Computed values

- gallium sulfide (GaS) [P-6m2, hexagonal], p-type carriers: r2SCAN with spin–orbit coupling Seebeck coefficient at 300 K (doping 1e+21 per cm³) 30 μV/K
- Ca2InN [Cmcm], electrons: r2SCAN with spin–orbit coupling (remark: The undoped crystal's own electrons and holes change the coefficient by 10 μV/K or more up to 10²¹ per cm³ at 300 K, up to 10²¹ at 600 K and up to 10²¹ at 900 K, and the second set's often at heavier doping and lower temperature too. Those values, of which some even have their sign reversed, hang on the overlap, and on giving electrons and holes the same relaxation time. r2SCAN can close a real gap. HSE06 gives these bands no gap) Seebeck coefficient at 300 K (doping 1e+21 per cm³) 4 μV/K
- Ag4CdSi2S7 [Cc, monoclinic], p-type carriers: HSE06 with spin–orbit coupling Seebeck coefficient at 300 K (doping 1e+21 per cm³) 24 μV/K
- barium calcium silicide (BaCaSi) [Pnma, orthorhombic], n-type carriers: HSE06 with spin–orbit coupling Seebeck coefficient at 300 K (doping 1e+21 per cm³) -33 μV/K